Relaxed structures from a DFT study of the reaction Zn (adatom) + Ga (top layer) → Zn (top layer) + Ga (adatom) (incorporation of an adatom) on clean GaAs(110)

They can include metastable forms and reference structures, such as a clean host or a free molecule. Learned potentials proposed many of the starting structures, and made any amorphous part.

A slab (As30Ga30H12Zn), relaxed in r2SCAN+rVV10 with the first 24 atoms held:
73
Lattice="11.9806 0 0 0 11.2954 0 0 0 22.5" pbc="T T F"
H 0 0.529 6.033
H 3.994 0.529 6.033
H 7.987 0.529 6.033
H 1.997 3.73 6
H 5.99 3.73 6
H 9.984 3.73 6
H 0 6.176 6.033
H 3.994 6.176 6.033
H 7.987 6.176 6.033
H 1.997 9.378 6
H 5.99 9.378 6
H 9.984 9.378 6
As 0 1.412 7.282
As 3.994 1.412 7.282
As 7.987 1.412 7.282
Ga 1.997 2.824 7.282
Ga 5.99 2.824 7.282
Ga 9.984 2.824 7.282
As 0 7.06 7.282
As 3.994 7.06 7.282
As 7.987 7.06 7.282
Ga 1.997 8.472 7.282
Ga 5.99 8.472 7.282
Ga 9.984 8.472 7.282
Ga 4.013 5.568 9.239
Ga 7.982 5.579 9.247
Ga 11.967 5.563 9.236
Ga 3.999 11.219 9.241
Ga 11.976 11.214 9.233
As 2 4.177 9.277
As 5.999 4.152 9.299
As 9.973 4.157 9.299
As 1.996 9.805 9.287
As 5.999 9.807 9.298
As 9.975 9.807 9.295
Ga 7.986 11.235 9.256
As 11.979 1.347 11.234
As 4.003 1.355 11.239
Ga 1.999 2.765 11.242
Ga 1.995 8.306 11.197
As 7.977 1.326 11.293
Ga 9.97 2.748 11.282
Ga 5.998 2.786 11.313
As 7.989 6.927 11.301
As 11.954 6.936 11.268
As 4.02 6.951 11.267
Ga 6.007 8.383 11.269
Ga 9.973 8.37 11.255
As 2 9.77 13.138
As 2.007 4.266 13.205
As 9.989 9.81 13.237
Ga 0.023 11.205 13.221
Ga 3.969 11.226 13.235
As 9.997 4.121 13.33
As 5.99 9.831 13.259
As 5.953 4.11 13.364
Ga 7.953 5.526 13.379
Ga 4.039 5.643 13.375
Ga 11.961 5.635 13.386
Ga 8.001 11.239 13.356
Ga 1.992 2.446 14.722
Ga 5.987 8.004 14.839
Ga 9.978 7.998 14.832
Ga 9.89 2.242 14.882
Zn 6.124 2.277 14.917
Ga 1.985 8.21 15.048
As 0.093 1.158 15.392
As 3.886 1.16 15.403
As 7.984 6.812 15.492
As 0.004 6.86 15.523
As 3.978 6.868 15.518
As 8.011 0.976 15.592
Ga 2.12 10.634 16.053

A slab (As30Ga30H12Zn), relaxed in r2SCAN+rVV10 with the first 24 atoms held:
73
Lattice="11.9806 0 0 0 11.2954 0 0 0 22.5" pbc="T T F"
H 0 0.529 6.033
H 3.994 0.529 6.033
H 7.987 0.529 6.033
H 1.997 3.73 6
H 5.99 3.73 6
H 9.984 3.73 6
H 0 6.176 6.033
H 3.994 6.176 6.033
H 7.987 6.176 6.033
H 1.997 9.378 6
H 5.99 9.378 6
H 9.984 9.378 6
As 0 1.412 7.282
As 3.994 1.412 7.282
As 7.987 1.412 7.282
Ga 1.997 2.824 7.282
Ga 5.99 2.824 7.282
Ga 9.984 2.824 7.282
As 0 7.06 7.282
As 3.994 7.06 7.282
As 7.987 7.06 7.282
Ga 1.997 8.472 7.282
Ga 5.99 8.472 7.282
Ga 9.984 8.472 7.282
Ga 0 5.572 9.244
Ga 3.988 5.568 9.238
Ga 7.993 5.568 9.238
Ga 0 11.228 9.245
Ga 3.992 11.222 9.244
Ga 7.989 11.223 9.245
As 1.992 4.157 9.299
As 5.99 4.168 9.28
As 9.988 4.157 9.299
As 1.99 9.809 9.294
As 5.99 9.807 9.288
As 9.991 9.809 9.294
As 4.007 1.348 11.249
As 7.974 1.347 11.25
Ga 5.99 8.32 11.209
As 0 1.324 11.278
Ga 2 2.744 11.28
Ga 9.98 2.744 11.28
Ga 5.991 2.805 11.282
As 0 6.918 11.297
As 3.966 6.951 11.266
As 8.015 6.952 11.265
Ga 1.979 8.372 11.252
Ga 10.001 8.373 11.252
As 2.008 9.812 13.237
As 5.991 9.795 13.16
As 9.973 9.812 13.236
As 2.034 4.124 13.324
As 9.947 4.124 13.324
As 5.991 4.237 13.257
Ga 0 11.203 13.305
Ga 4.007 11.241 13.269
Ga 7.975 11.242 13.271
Ga 0 5.526 13.383
Ga 4.012 5.63 13.365
Ga 7.969 5.631 13.364
Zn 5.995 2.456 14.785
Ga 1.996 7.998 14.825
Ga 9.985 7.998 14.825
Ga 1.96 2.246 14.874
Ga 10.016 2.245 14.875
Ga 5.991 8.152 14.983
As 7.902 1.145 15.432
As 4.079 1.151 15.426
As 11.979 1.021 15.535
As 0 6.809 15.492
As 3.997 6.855 15.516
As 7.984 6.855 15.515
Ga 5.976 10.623 16.109

A slab (As30Ga30H12Zn), relaxed in r2SCAN+rVV10 with the first 24 atoms held:
73
Lattice="11.9806 0 0 0 11.2954 0 0 0 22.5" pbc="T T F"
H 0 0.529 6.033
H 3.994 0.529 6.033
H 7.987 0.529 6.033
H 1.997 3.73 6
H 5.99 3.73 6
H 9.984 3.73 6
H 0 6.176 6.033
H 3.994 6.176 6.033
H 7.987 6.176 6.033
H 1.997 9.378 6
H 5.99 9.378 6
H 9.984 9.378 6
As 0 1.412 7.282
As 3.994 1.412 7.282
As 7.987 1.412 7.282
Ga 1.997 2.824 7.282
Ga 5.99 2.824 7.282
Ga 9.984 2.824 7.282
As 0 7.06 7.282
As 3.994 7.06 7.282
As 7.987 7.06 7.282
Ga 1.997 8.472 7.282
Ga 5.99 8.472 7.282
Ga 9.984 8.472 7.282
Ga 0 5.567 9.238
Ga 3.995 5.565 9.233
Ga 7.984 5.563 9.232
Ga 0 11.229 9.247
Ga 3.988 11.228 9.25
As 5.99 4.148 9.303
As 1.995 4.155 9.298
As 9.986 4.155 9.297
As 1.992 9.813 9.29
As 5.99 9.824 9.28
As 9.989 9.813 9.29
Ga 7.993 11.228 9.25
As 3.993 6.987 11.233
As 7.988 6.986 11.232
Ga 5.99 8.409 11.244
As 0 1.296 11.29
As 3.981 1.306 11.285
As 8.001 1.307 11.286
Ga 1.993 2.733 11.272
Ga 5.991 2.708 11.272
Ga 9.99 2.733 11.271
As 0 6.954 11.266
Ga 1.987 8.386 11.253
Ga 9.994 8.386 11.253
Ga 4.02 5.566 13.236
Ga 7.961 5.563 13.233
As 5.989 9.897 13.209
As 5.99 4.133 13.269
As 2.01 4.156 13.275
As 9.972 4.155 13.274
Ga 0 5.551 13.308
As 2.013 9.794 13.264
As 9.965 9.791 13.266
Ga 8.005 -0.001 13.403
Ga 11.979 11.208 13.368
Ga 3.973 11.294 13.403
Ga 5.991 8.083 14.741
Ga 2.015 2.304 14.849
Ga 1.948 7.958 14.824
Ga 10.034 7.957 14.827
Zn 5.992 2.322 14.941
Ga 9.965 2.304 14.851
As 4.051 6.818 15.406
As 7.93 6.818 15.402
As 0 1.151 15.492
As 0.002 6.715 15.516
As 3.975 1.146 15.55
As 8.007 1.144 15.551
Ga 5.983 4.812 16.17

A slab (As30Ga30H12Zn), relaxed in r2SCAN+rVV10 with the first 24 atoms held:
73
Lattice="11.9806 0 0 0 11.2954 0 0 0 22.5" pbc="T T F"
H 0 0.529 6.033
H 3.994 0.529 6.033
H 7.987 0.529 6.033
H 1.997 3.73 6
H 5.99 3.73 6
H 9.984 3.73 6
H 0 6.176 6.033
H 3.994 6.176 6.033
H 7.987 6.176 6.033
H 1.997 9.378 6
H 5.99 9.378 6
H 9.984 9.378 6
As 0 1.412 7.282
As 3.994 1.412 7.282
As 7.987 1.412 7.282
Ga 1.997 2.824 7.282
Ga 5.99 2.824 7.282
Ga 9.984 2.824 7.282
As 0 7.06 7.282
As 3.994 7.06 7.282
As 7.987 7.06 7.282
Ga 1.997 8.472 7.282
Ga 5.99 8.472 7.282
Ga 9.984 8.472 7.282
Ga 4.005 5.563 9.231
Ga 7.98 5.573 9.241
Ga 11.976 5.557 9.228
Ga 11.97 11.222 9.242
As 5.997 4.148 9.303
As 2 4.154 9.295
As 9.974 4.154 9.299
As 1.997 9.827 9.274
As 5.997 9.812 9.294
As 9.977 9.812 9.291
Ga 4.006 11.228 9.251
Ga 7.985 11.237 9.258
Ga 2.005 2.673 11.225
As 0 6.971 11.233
As 3.993 6.989 11.23
Ga 1.991 8.399 11.225
As 4.028 1.309 11.285
As 7.977 1.293 11.309
As 11.956 1.309 11.271
Ga 9.963 2.734 11.274
Ga 6.004 2.769 11.313
As 7.987 6.966 11.271
Ga 5.997 8.398 11.269
Ga 9.982 8.384 11.254
As 2.008 4.131 13.203
Ga 0.006 5.547 13.236
Ga 4.023 5.55 13.216
As 2.003 9.903 13.171
As 5.985 4.126 13.339
As 9.975 4.151 13.282
Ga 7.954 5.544 13.295
As 5.972 9.813 13.288
As 9.996 9.788 13.269
Ga 4.001 0.023 13.417
Ga 7.995 11.242 13.425
Ga 11.965 11.274 13.366
Ga 1.989 8.112 14.712
Ga 6.069 7.967 14.835
Ga 9.928 7.952 14.83
Zn 6 2.298 14.92
Ga 9.945 2.298 14.862
Ga 2.023 2.372 14.949
As 0.081 6.818 15.399
As 3.92 6.845 15.378
As 11.975 1.179 15.513
As 7.994 6.7 15.524
As 3.981 1.147 15.568
As 8.001 1.113 15.551
Ga 2.08 4.916 16.122
